Simulation summary

* CdI2-type tin diselenide, strained +1.5% in shear between [1-100] and [11-20]: MACE-MPA-0+D3(BJ) (machine-learned potential) minimum optical phonon frequency ω_min at the Γ point (imaginary modes negative) 116.7 cm⁻¹
* Ru3Rh in No. 187, (0001) biaxial strain, ε = -1.5%: PBEsol minimum optical phonon frequency ω_min at the Γ point (imaginary modes negative) 131.1 cm⁻¹
* germanium carbide in No. 156, (0001) biaxial strain, ε = -1.5%: r²SCAN minimum optical phonon frequency ω_min at the Γ point (imaginary modes negative) 59.23 cm⁻¹, average high-frequency dielectric constant 7.447, polarization-averaged long-wavelength refractive index 2.729, double refraction (ne − no) 0.082
* SbBiO4 in No. 63: PBEsol minimum optical phonon frequency ω_min at the Γ point (imaginary modes negative) -152.1 cm⁻¹